Calculated properties

At the RPBE level, m-lithium zirconate shows an electron band mass of 0.79 m_e.